Calculated properties

bare monoclinic HfO2(-111), C atom (bonded to 3 H and Si; one of 3 alike) of intact adsorbed SiMe3(NMe2), coverage 0.76 per nm² | PBEsol ΔSCF on r2SCAN+rVV10 geometries (remark: its lab check passed, but had no case like this) | core-level C 1s binding energy (from the vacuum level of the adsorbate-free surface, calibrated to one measured line) 289.94 eV